r2SCAN+SOC run on V₅Mo (space group P-3m1), W_V (site 1 of 3), site fraction 1/30 finished: electronic DOS in a window of about ±0.4 eV centered on the Fermi energy = 1.309 states/eV per atom
GGA-PBEsol run on Nb₃S₄ (space group P6₃/m), Mo_Nb, site fraction 1/12 finished: electronic DOS in a window of about ±0.4 eV centered on the Fermi energy = 0.363 states/eV per atom
r2SCAN+SOC run on BaMg₉Al₃ (space group P-1), neutral V_Al (next to 10 Mg), 26 atoms/cell finished: electronic DOS in a window of about ±0.4 eV centered on the Fermi energy = 0.382 states/eV per atom
r2SCAN+rVV10 run on Ni₄GeSi (space group P4mm), Fe_Ni (12-fold site), site fraction 1/16 finished: electronic DOS in a window of about ±0.4 eV centered on the Fermi energy = 0.457 states/eV per atom
HSE12s run on LiLaGe₂ (space group Pnma), neutral V_La, 32 atoms/cell finished: electronic DOS in a window of about ±0.4 eV centered on the Fermi energy = 0.190 states/eV per atom
r2SCAN+SOC run on AgCu3Al6 (space group P3m1), Pb substituting for Al (site 2 of 6), 1 in 18 finished: electronic DOS in a window of about ±0.4 eV centered on the Fermi energy = 0.275 states/eV per atom
SG4 run on Sc₃Pt₂Al (space group C2/m) finished: electronic DOS in a window of about ±0.4 eV centered on the Fermi energy = 0.636 states/eV per atom
r²SCAN run on YScGa (space group P4/nmm), Zr substituting for Y, 1 in 8 finished: electronic DOS in a window of about ±0.4 eV centered on the Fermi energy = 1.031 states/eV per atom
r²SCAN run on GaAl₃N₂As₂ (space group Pm), neutral V_N (next to 4 Al), 32 atoms/cell finished: electronic DOS in a window of about ±0.4 eV centered on the Fermi energy = 0.102 states/eV per atom
mBEEF run on Eu₂Ir₃Pt (space group R-3m) finished: electronic DOS in a window of about ±0.4 eV centered on the Fermi energy = 2.139 states/eV per atom, spin polarization P close to the Fermi level = 75.99 %, maximum local spin moment = 6.603 μB
HSE run on Ti₂W₂N₃ (space group I4/mmm) finished: electronic DOS in a window of about ±0.4 eV centered on the Fermi energy = 0.276 states/eV per atom
GGA-PBEsol run on Sc3TiNi3Pd (space group C2/c) finished: electronic DOS in a window of about ±0.4 eV centered on the Fermi energy = 0.859 states/eV per atom, energy relative to the composition-weighted average of Sc₃TiPd₄ and Sc₃TiNi₄ in their I4/mmm forms = 10.27 meV atom⁻¹
HSE run on Nb₄AlC₂P (space group P-6m2), Si_Al, site fraction 1/4 finished: electronic DOS in a window of about ±0.4 eV centered on the Fermi energy = 0.304 states/eV per atom
TM run on ZrTi2NiSi4 (space group Pm), W substituting for Zr, 1 in 4 (remark: doubtful: the average over energy may be far from the value at the Fermi level itself, and can even change the other way) finished: electronic DOS in a window of about ±0.4 eV centered on the Fermi energy = 0.541 states/eV per atom
optB88-vdW run on Ba₂Pd₃AgSb₄ (space group P-4m2), neutral V_Sb (site 1 of 3), 30 atoms/cell finished: electronic DOS in a window of about ±0.4 eV centered on the Fermi energy = 0.466 states/eV per atom
HSE run on Cr₄AlTe₈ (space group F-43m), neutral V_Cr, 26 atoms/cell finished: electronic DOS in a window of about ±0.4 eV centered on the Fermi energy = 0.300 states/eV per atom, spin polarization P close to the Fermi level = 3.24 %, total magnetic moment per cell = 17.63 μB, maximum local spin moment = 3.404 μB